Computed values

Q: What does r²SCAN give for CeMgN2 (R-3m)?
A: The energy of formation is -1.3 eV per atom.

Q: What does r²SCAN give for AlNiMnMg (F4̄3m)?
A: The energy of formation is -0.2 eV per atom.

Q: What does GGA-PBE give for Ir₂MgLi₃Sb₂ (I4̄2d)?
A: The energy of formation is -0.4 eV per atom.

Task: estimate the r2SCAN+U result for CrRb₂F₆ (Fm3̄m).
Answer: energy of formation -3.0 eV per atom

Task: estimate the r2SCAN+rVV10 result for AuCsCl₃ (P4̄2₁c).
Answer: energy of formation -1.2 eV per atom

Q: What does r²SCAN give for Zr5Sn3Sb (P63/mcm)?
A: The energy of formation is -0.7 eV per atom.

Q: What does r2SCAN+rVV10 give for Al₂MgO₄ spinel?
A: The energy of formation is -3.3 eV per atom.
Experimentally, it has a formation enthalpy of -2307.8 kJ/mol, or -3.417 eV/atom (spinel).

Task: estimate the HSEsol result for NbLi₃SeS₃ (I4̄3m).
Answer: energy of formation -1.3 eV per atom

Q: What does r2SCAN+rVV10 give for GaZnSbTe (Cm)?
A: The energy of formation is -0.3 eV per atom.

Q: What does r²SCAN give for Sr2SiO3(CO3) (P21)?
A: The energy of formation is -2.8 eV per atom.

Q: What does r²SCAN give for MnPd2 (Pnma)?
A: The energy of formation is -0.5 eV per atom.

Q: What does r²SCAN give for Co₂BaSe₂ (I4/mmm)?
A: The energy of formation is -0.8 eV per atom.

Q: What does r²SCAN give for ordered Ba₀.₇₅Sr₀.₂₅IF (P4mm)?
A: The energy of formation is -3.2 eV per atom.

Q: What does r²SCAN give for Bi₃Sn₅Na₄ (R3m)?
A: The energy of formation is -0.2 eV per atom.

Task: estimate the GGA-PBE result for ZnTi₂N MAX phase.
Answer: energy of formation -1.0 eV per atom

Q: What does r²SCAN give for TaLuO₄ (P4/nbm)?
A: The energy of formation is -3.3 eV per atom.